Calculated properties

At the HSE06 on r2SCAN geometries level, a Ga atom (bonded to 4 O; to 5 O without the defect; 3.54 Å from the defect) at interstitial H (charge -1; as H on metal; nearest metals Ga at 1.5 Å, Ga at 2.4 Å, Ga at 2.8 Å, Ga at 3.1 Å and Ga at 3.3 Å) in amorphous In-Ga-Zn oxide (In:Ga:Zn = 2:3:1) (remark: such values missed their lab check; a learned potential made the glass; usually not the lowest form at this charge; includes a lasting rearrangement of the glass) shows a ⁷¹Ga quadrupolar coupling constant C_Q of 12.3 MHz.
According to HSE06//r2SCAN+rVV10, the removal of one surface atom as SiCl2(g) on initially clean Si(111)-(2×2) adatom–rest-atom surface after adsorption of 15.6 Cl atoms per nm² (periodic surface cell, 1.53 nm² in area) (remark: not checked against measurements; a rebuilt layer, which a real surface needn't reach; an upper bound) has a minimum removal energy over the sites sampled, any ligands coming from the surface of 1.10 eV.
At the PBEsol level, the band of the bend of OH bonded to two Hf (mixed with the bend of OH bonded to Hf and Mo; the 3rd highest in wavenumber of 4 such; one mode per cell) at the reacting site after the step O-H* + MoO2Cl2 → O-MoO2Cl* + HCl on a-HfO₂ terminated by OH at an areal density of 6.7 nm⁻² (computational cell 1.2 nm² in area) (remark: not checked against measurements; one small patch, and a learned potential made the glass; the product may have lower forms) shows an infrared intensity per cell for polarization perpendicular to the surface of 0.0 km/mol.
At the r2SCAN level, the 12 non-hydroxyl O atoms (those within 4 Å of the defect) at interstitial H (charge +1; as a hydroxyl; nearest metals Ga at 2.4 Å, Zn at 2.7 Å, Ga at 2.8 Å, Zn at 2.8 Å and Ga at 3.4 Å) in amorphous ternary oxide containing gallium and zinc in a mole ratio of 1 to 1 (remark: not checked against measurements; a learned potential made the glass; without the cell's charged background, about 0.2 eV higher per unit of positive charge) shows an average defect-induced change in the initial-state O 1s binding energy of the same atoms of 0.17 eV.
According to HSE06, near-interfacial V_O defect with one Cl atom added, a-HfO₂ on a-SiO₂ (2.7 angstroms inside the HfO₂ (amorphous) from interface 1) (remark: one site in one model) has a net spin magnetic moment in charge state -1 of 0.00 Bohr magnetons, a closest-neighbor bond length of the Cl atom, to Hf, charge state -1 of 2.557 Å and an IAO atomic charge of Cl for the defect in charge state -1 of -0.21 e.
At the HISS level, Cd on Ga's site in beta-Ga2O3 (space group C2/m) (on the Ga site with 6 O neighbours at a mean 2.00 Å, net spin 2 μB at charge +1 and 1 μB at charge 0) (remark: such values missed their lab check) shows a Franck–Condon shift d_FC in charge state +1, from the geometry of charge state 0 of 1.02 eV, a Huang–Rhys factor in charge state +1, starting from the geometry of charge state 0 of 29, an energy of the effective phonon mode at charge +1, 1D configuration coordinate for the +1/0 transition of 29 meV, a Franck–Condon shift d_FC in charge state 0, from the geometry of charge state +1 of 1.41 eV, a Huang–Rhys factor in charge state 0, starting from the geometry of charge state +1 of 35 and an energy of the effective phonon mode at charge 0, 1D configuration coordinate for the +1/0 transition of 35 meV.
At the RPBE//rev-vdW-DF2 level, the reaction Ru(cod)(CO)3* → Ru(CO)3* + cod* on Ru(0001) precovered with 10.1 H per nm² (1.59 nm² cell, cod: 1,5-cyclooctadiene) (remark: a bond is so stretched that an adsorbate may be little more than its pieces; a ligand is bound by another atom than usual; the search may have missed a lower arrangement of the layer; only an estimate, as no saddle converged) shows a forward barrier E_a,fwd, referenced to the adsorbed reactant of 2.32 eV.
At the PBEsol level, non-polar o-HfO₂ (Pbcn) containing Sr on 3.12% of the cation sites, charge-balancing vacancies on 1.56% of the O sites and excess uncompensated vacancies on 1.56% of the O sites (relaxed lattice parameters and positions (zero stress), one Hf₃₁SrO₆₂ SQS, no configurational averaging) (remark: not checked against measurements) shows a shortest axis of the pseudocubic unit cell of 4.930 Å, an intermediate pseudocubic lattice parameter of 5.196 Å and a long-axis lattice parameter of the pseudocubic cell of 5.679 Å.
According to r2SCAN, an O atom (bonded to 4 In; 2.85 Å from the defect) at interstitial H (charge -1; as H on metal; nearest metals In at 1.8 Å, In at 2.6 Å, In at 2.9 Å, In at 3.0 Å and In at 3.1 Å) in amorphous indium gallium zinc oxide with an atomic ratio of In:Ga:Zn = 10:1:1 (remark: not checked against measurements; a learned potential made the glass; the structure isn't a minimum in HSE06; usually not the lowest form at this charge; without the cell's charged background, about 0.2 eV higher per unit of positive charge; with the core hole its sign may differ) has an initial-state contribution to the O 1s binding energy shift from the average over O atoms in the defect-free film of -0.22 eV and an O 1s binding energy shift in the initial-state approximation, relative to the same atom without the defect of -0.35 eV.
At the r2SCAN level, TaAl₃ (tantalum trialuminide) (space group I4/mmm) (tI8 D0₂₂, shear loading on (110) toward [11̄1], all other stresses relaxed) shows a lowest phonon frequency at 14% shear strain (small-supercell wavevectors, translational modes excluded, negative if imaginary) of 2.50 THz and a lowest phonon frequency at 17.5% shear strain (small-supercell wavevectors, translational modes excluded, negative if imaginary) of 1.49 THz.
According to RPBE ΔSCF on r2SCAN+rVV10 geometries, a surface Co atom (bonded to 7 Si, and to Al of the adsorbate; 0.5 Å below the adsorbate-free surface's top heavy atom) beside reacted AlMeCl2 (split into AlCl2 (on Co) and CH3 (on Si)) on bare CoSi2(111), ending in a Si-Co-Si trilayer (coverage 0.91 per nm²) (remark: its lab check passed, but had no case like this; other products may be lower) has a Co 2p3/2 chemical shift referenced to the substrate's own Co 2p3/2 line of -0.07 eV.
According to r2SCAN with semicore states, an O atom (bonded to 2 Ga and 1 Zn at 1.83 to 1.97 Å) in amorphous indium gallium zinc oxide with an atomic ratio of In:Ga:Zn = 1:4:1 (non-defective cell, melt-quench realization 4) (remark: such values missed their lab check; a learned potential made the glass) has a C_Q (e²qQ/h) of ¹⁷O of 3.76 MHz.
At the ωB97M-V/SMD//B3LYP-D4 with 12 explicit outer waters plus a DLPNO-CCSD(T) correction found without them level, the complexation reaction [ReO₃(OH)(H₂O)] + C₃H₄O₄ → [ReO₃(C₃H₃O₄)(H₂O)₂] in water (ligand, in any protonation state: malonate) (remark: not checked against measurements, and ωB97M-V/SMD's mean absolute error on binding constants is 2.5 log units; a species may have a lower form) shows a log_10 K (25 °C) of -1.7.
At the LDA level, a 3-layer stack of α-In2Se3-type In2S3 (fourfold side up) in AcBbA BaCcB CbAaC stacking (stacking written from the bottom layer up, anion sites capitalized) (remark: not checked against measurements; rough, as the gap is nearly or fully closed) shows a ΔV (electrostatic potential averaged over atomic sites, layer 2 − layer 1, counted from the bottom) of 752.1 mV and a ΔV (electrostatic potential averaged over atomic sites, layer 3 − layer 2, counted from the bottom) of 781.4 mV.
According to HSE06, the C vacancy (V_C) near the SiO₂/4H-SiC(11̄00) interface (d = 0.2 Å into 4H-SiC (interface 2), bonds to 1 O + 3 Si) (remark: one site in one model; the defect moves or rebonds away from this site) has a net spin magnetic moment in charge state +1 of 1 Bohr magnetons, a shortest O-Si distance across the vacancy in charge state +1 of 1.79 Å and a maximum on-site spin moment from Hirshfeld partitioning, on C, charge state +1 of 0.54 Bohr magnetons.
At the HSE06 ΔSCF on r2SCAN geometries level, a Ga atom (with a share of the trapped electrons; neighbours O at 1.90, 1.94 and 1.97 Å; nearest metal Zn at 2.40 Å; 1.92 Å from the defect) at an O vacancy holding one H (charge -1; as H on metal; the missing O was bonded to 2 Ga and 1 Zn; nearest metals Zn at 1.8 Å, Ga at 1.9 Å, Ga at 2.1 Å, Zn at 2.7 Å and Ga at 3.4 Å) in amorphous ternary oxide containing gallium and zinc in a mole ratio of 1 to 2 (remark: not checked against measurements; a learned potential made the glass; metals trap two of the electrons, and in HSE06 such forms are almost never as stable as charge +1; without the cell's charged background, about 0.2 eV higher per unit of positive charge) shows a gallium 2p core-level binding energy minus its mean value in the film without defects of -0.64 eV.
At the RPBE//r2SCAN+rVV10 level, the reaction Ga-O-H* + SiH(NMe2)3 → Ga-O-SiH(NMe2)2* + HNMe2 (next cycle's ligand exchange; following O-H* + GaMe3 → O-GaMe2* + CH4 and then O-GaMe2* + H2O → O-GaMe(OH)* + CH4 and then O-GaMe(OH)* + H2O → O-Ga(OH)2* + CH4; the grafted Ga is bonded to one O and one OH of the surface) on α-cristobalite SiO₂(101) with a single-silanol surface concentration of 4.9 × 10¹⁴ cm⁻² (simulation box cross-sectional area: 1.63 nm2) (remark: not checked against measurements; includes a rearrangement of the surface; the starting surface has a lower form) shows an E(pre-reaction complex) − E(surface) − E(gas-phase reactant) of -0.08 eV.
According to r2SCAN, a Zn atom (bonded to 4 O; 2.71 Å from the defect) (the lower in coupling of 2 such) at an O vacancy (charge +2; the missing O was bonded to 1 Ga and 2 Zn; nearest metals Ga at 2.4 Å, Zn at 2.7 Å, Zn at 2.7 Å, Zn at 2.7 Å and Zn at 2.8 Å) in amorphous ternary oxide containing gallium and zinc in a mole ratio of 1 to 5 (remark: such values missed their lab check; a learned potential made the glass; the sign means little, as η is near 1) has a C_Q(⁶⁷Zn) of 21.0 MHz and a quadrupolar asymmetry parameter η_Q of 0.91.
At the HSE06 level, a pair made of a Hf-on-La substitution and a Hf-on-La substitution in hexagonal lanthanum oxide (spin-1/2 center with charge +1 and roughly C1 symmetry) (remark: this charge is never the stable one) shows a net unpaired spin on all hafnium atoms combined of 0.13 electrons, a net unpaired spin on all lanthanum atoms combined of 0.41 electrons and a net unpaired spin on all oxygen atoms combined of 0.46 electrons.
At the optB88-vdW//rev-vdW-DF2 level, the reaction Al(CH3)2Cl* → Al(CH3)Cl* + CH3* on Al-terminated γ-TiAl(110) precovered with 8.8 CH3 per nm² (slab area 1.37 × 10⁻¹⁴ cm² per cell) (remark: the same calculation in rev-vdW-DF2 missed its lab check on clean surfaces' barriers; the layer has a lower arrangement that the search missed; the barrier may be too high, as the path starts above the reactants' lowest state; the saddle has no imaginary mode on a rigid slab; the surface itself rearranges; counts from the reactant's rearranged layer; the top may be too high, as its layer is in a higher form than the reactant's; the search may have missed a lower arrangement of the layer; may include a further rebuilding of the surface; the layer is metastable; any barrier to entering the layer is left out; DFT didn't follow the whole path) shows a transition-state level on the energy profile, with the gas-phase reactant as zero of 0.18 eV.
According to RPBE ΔSCF on r2SCAN+rVV10 geometries, a surface Ti atom (bonded to 8 Si, and to P of the adsorbate; 0.1 Å below the adsorbate-free surface's top heavy atom) beside intact adsorbed PCl3 on clean C54-TiSi₂(001) (surface coverage 0.64 nm⁻²) (remark: its lab check passed, but had no case like this; the thin slab distorts; the surface is metastable, as it has a lower form; at best metastable, as a reacted form is lower) has a Ti 2p3/2 chemical shift referenced to the substrate's own Ti 2p3/2 line of 0.06 eV.
According to HSE06, Pt on B's site in BN (space group F-43m) (remark: spin-orbit coupling matters here, and is left out; less sure for a partly filled d or f shell; the host's gap may be too narrow) has a transition level ε(2−/−) measured from the VBM of 4.74 eV and a transition level ε(2−/−) measured down from the CBM of 1.05 eV.
At the r2SCAN on HSE06 geometries level, Mg on Ga's site next to interstitial H in zinc-blende GaAs (space group F-43m) (charge -1, spin 1/2, about Cs symmetry, nucleus: Ga with 4 As at 2.44 to 2.46 Å, 7.95 Å from the atom with the most spin) (remark: this charge is never the stable one; not fully relaxed; the isotropic part lacks core polarization; in a test radical the isotropic part was over 25% off the all-electron value) shows a ⁶⁹Ga isotropic hyperfine coupling of 184 MHz and a b(⁶⁹Ga) (axial hf term, A∥ = a + 2b) of 5.96 MHz.
According to r2SCAN+rVV10//rev-vdW-DF2, NH₂NH(ads) on Ir(211) at a preadsorbed hfac coverage of 1.6 nm⁻² (1.82 nm² cell, hfac: hexafluoroacetylacetonate) (remark: the same calculation in rev-vdW-DF2 missed its lab check on clean surfaces; the clean surface's cell may differ in width) has a change in adsorption energy relative to the clean surface (positive = weaker binding) of -0.08 eV.
According to HSE06, interstitial H near the interface of amorphous La2O3 on amorphous SiO2 (5.5 Å into the amorphous La2O3 from interface 1, bonded to 1 La + 1 O at charge +2, bonded to 4 La at charge -1) (remark: one site in one model; this method missed its lab check) has an A_iso(17O) of the atom with the highest spin population, q = +2 of -83.6 MHz.
At the HSE06 level, a near-interface V_As in a pseudomorphic Al₀.₂₅Ga₀.₇₅As/GaAs(001) heterostructure (in the Al₀.₂₅Ga₀.₇₅As, 2.1 Å away from interface 1, site bonded to 1 aluminum and 3 gallium atoms) (remark: one site in one model; a metastable level; not converged with the cell's size; this method missed its lab check; includes rebonding) shows an optical (vertical) defect level for charge -2 → -3, referenced to the valence band edge of GaAs of 1.42 eV, a relaxation energy after the vertical transition from charge -2 to -3 of 0.35 eV, an optical (vertical) defect level for charge -3 → -2, referenced to the valence band edge of GaAs of 0.78 eV, a relaxation energy after the vertical transition from charge -3 to -2 of 0.29 eV and a configuration coordinate displacement ΔQ for the -2/-3 transition of 3.4 amu^½ Å.
At the LAK ΔSCF on r2SCAN geometries level, an In atom (with a share of the trapped electrons; neighbours O at 2.16, 2.16, 2.21, 2.23 and 2.26 Å; nearest metal Ga at 2.93 Å; 3.87 Å from the defect) at interstitial H (charge -1; as a hydroxyl; nearest metals In at 2.4 Å, Ga at 2.5 Å, In at 2.5 Å, In at 2.6 Å and Zn at 2.7 Å) in amorphous indium gallium zinc oxide with an atomic ratio of In:Ga:Zn = 4:1:1 (remark: not checked against measurements; a learned potential made the glass; it may ionize in a larger cell; metals trap two of the electrons, and in HSE06 such forms are almost never as stable as charge +1; includes a lasting rearrangement of the glass; without the cell's charged background, about 0.2 eV higher per unit of positive charge) shows an indium 3d core-level binding energy minus its mean value in the film without defects of -0.65 eV.
At the rev-vdW-DF2//r2SCAN+rVV10 level, SiH₂I₂/GaN(0001) with NH₂ and NH₃ on the top-layer Ga atoms in a 3:1 ratio (molecular adsorption, coverage 0.95 nm⁻²) (remark: not checked against measurements; the slab has an unscreened polarization field) shows an electronic adsorption energy ΔE_ads, exothermic negative of -0.40 eV.
At the r2SCAN level, In₂O₃ (indium oxide) (space group Ia3̄) (C-type structure, [11̄1] shear on the (011) plane, all other stress components zero) shows a strain normal to the shear plane at 21% shear strain of -0.6 %, a strain normal to the shear plane at 24.5% shear strain of -0.4 % and a strain normal to the shear plane at 28% shear strain of 0.1 %.
At the RPBE level, W at the Σ19 (331)[1-10] symmetric tilt grain boundary in fcc Cu (0.9 solute atoms per nm²) (remark: the same calculation in r2SCAN missed its lab check) shows a segregation energy at the most stable site, relative to the most stable site in bulk Cu (negative = bound) of -0.27 eV.
According to rev-vdW-DF2, a lone Os adatom on the bare (010) face of NiSi (space group No. 62 in the Pnma setting, b shortest) (remark: the same calculation in r2SCAN+rVV10 missed its lab check on barriers; the thin slab distorts; the surface is metastable, as it has a lower form) has a minimum activation energy for surface diffusion by hopping of 1.390 eV.
At the ωB97X-D3(BJ) level, the activated complex in the gas-phase protolytic reaction between Si(CH₃)₃(OH) and H₂O that yields Si(CH₃)₂(OH)₂ and CH₄ (on the singlet surface) shows a breaking Si–C bond length of 2.22 Å, a Mayer bond index of the breaking Si···C bond of 0.61, a breaking H–O bond length of 1.22 Å, a Mayer bond index of the breaking H···O bond of 0.43, an interatomic distance R(Si-O) of the incipient bond of 1.90 Å and a Mayer's bond order for the nascent silicon-oxygen bond of 0.71.